DFT-r2SCAN predicts that VIrGe (space group F4̄3m) has a shear modulus of 73.9 GPa, a Young's modulus E of 198 GPa, a Poisson's ratio σ of 0.34, a volumetric mass density of 10.8 g cm⁻³, a bulk modulus of 205 GPa and a Ranganathan–Ostoja-Starzewski anisotropy index of 0.34. DFT-r2SCAN predicts that La₃Rh₂Ge₄ (space group C2/m) has a shear modulus of 33.3 GPa, a Young's modulus E of 88.5 GPa, a Poisson's ratio σ of 0.33, a volumetric mass density of 7.36 g cm⁻³, a bulk modulus of 83.1 GPa and a Ranganathan–Ostoja-Starzewski anisotropy index of 0.49. DFT-r2SCAN predicts that Hf3Ru2Pt (space group P4/mmm) has a shear modulus of 67.5 GPa, a Young's modulus E of 182 GPa, a Poisson's ratio σ of 0.35, a volumetric mass density of 14.9 g cm⁻³, a bulk modulus of 201 GPa and a Ranganathan–Ostoja-Starzewski anisotropy index of 0.37. DFT-r2SCAN predicts that Ca₂AgGa (space group Amm2) has a shear modulus of 14.1 GPa, a Young's modulus E of 37.7 GPa, a Poisson's ratio σ of 0.33, a volumetric mass density of 4.06 g cm⁻³, a bulk modulus of 36.0 GPa and a Ranganathan–Ostoja-Starzewski anisotropy index of 1.2. r²SCAN+rVV10 predicts that Sc₃In₃TiSe₈ (space group R3̄m) has a shear modulus of 28.2 GPa, a Young's modulus E of 68.4 GPa, a Poisson's ratio σ of 0.21, a volumetric mass density of 5.07 g cm⁻³, a bulk modulus of 39.0 GPa and a Ranganathan–Ostoja-Starzewski anisotropy index of 0.58. DFT-r2SCAN gives ThCoC₂ (space group Amm2) a shear modulus of 97.8 GPa, a Young's modulus E of 252 GPa, a Poisson's ratio σ of 0.29, a volumetric mass density of 9.96 g cm⁻³, a bulk modulus of 193 GPa and a Ranganathan–Ostoja-Starzewski anisotropy index of 0.26. DFT-r2SCAN predicts that Ca₂TiO₄ (space group Pnma) has a shear modulus of 45.1 GPa, a Young's modulus E of 116 GPa, a Poisson's ratio σ of 0.29, a volumetric mass density of 3.08 g cm⁻³, a bulk modulus of 88.4 GPa and a Ranganathan–Ostoja-Starzewski anisotropy index of 0.21. DFT-r2SCAN gives TbCo₂Si₂ (space group I4/mmm) a shear modulus of 109 GPa, a Young's modulus E of 265 GPa, a Poisson's ratio σ of 0.22, a volumetric mass density of 7.64 g cm⁻³, a bulk modulus of 158 GPa and a Ranganathan–Ostoja-Starzewski anisotropy index of 0.22. r²SCAN+rVV10 predicts that La₃SbS₂ (space group Immm) has a shear modulus of 39.3 GPa, a Young's modulus E of 100 GPa, a Poisson's ratio σ of 0.27, a volumetric mass density of 5.87 g cm⁻³, a bulk modulus of 73.3 GPa and a Ranganathan–Ostoja-Starzewski anisotropy index of 2.0. DFT-r2SCAN gives VRh₅ (space group Cmmm) a shear modulus of 157 GPa, a Young's modulus E of 396 GPa, a Poisson's ratio σ of 0.26, a volumetric mass density of 11.6 g cm⁻³, a bulk modulus of 276 GPa and a Ranganathan–Ostoja-Starzewski anisotropy index of 0.41. DFT-r2SCAN predicts that Ca5Bi (space group Cmmm) has a shear modulus of 15.8 GPa, a Young's modulus E of 38.6 GPa, a Poisson's ratio σ of 0.22, a volumetric mass density of 3.14 g cm⁻³, a bulk modulus of 22.8 GPa and a Ranganathan–Ostoja-Starzewski anisotropy index of 1.1. r²SCAN+rVV10 predicts that C₂H₄O₆P₂Sn₂ (space group P2₁/c) has a shear modulus of 20.9 GPa, a Young's modulus E of 48.8 GPa, a Poisson's ratio σ of 0.17, a volumetric mass density of 3.61 g cm⁻³, a bulk modulus of 21.0 GPa and a Ranganathan–Ostoja-Starzewski anisotropy index of 1.2. DFT-r2SCAN gives La₂PdAl₃ (space group P6₃/mmc) a shear modulus of 38.9 GPa, a Young's modulus E of 100 GPa, a Poisson's ratio σ of 0.29, a volumetric mass density of 5.98 g cm⁻³, a bulk modulus of 77.7 GPa and a Ranganathan–Ostoja-Starzewski anisotropy index of 0.17. r²SCAN+U gives Zn₂V₄O₉ (space group P1̄) a shear modulus of 80.2 GPa, a Young's modulus E of 213 GPa, a Poisson's ratio σ of 0.33, a volumetric mass density of 5.26 g cm⁻³, a bulk modulus of 202 GPa and a Ranganathan–Ostoja-Starzewski anisotropy index of 0.16. DFT-r2SCAN gives BaAg₂CuF₆ (space group P2₁/c) a shear modulus of 11.6 GPa, a Young's modulus E of 32.6 GPa, a Poisson's ratio σ of 0.41, a volumetric mass density of 5.65 g cm⁻³, a bulk modulus of 54.8 GPa and a Ranganathan–Ostoja-Starzewski anisotropy index of 3.2. r²SCAN+U predicts that MgCo2Mn2O8 (space group Imm2) has a shear modulus of 73.6 GPa, a Young's modulus E of 191 GPa, a Poisson's ratio σ of 0.30, a volumetric mass density of 4.77 g cm⁻³, a bulk modulus of 160 GPa and a Ranganathan–Ostoja-Starzewski anisotropy index of 0.32.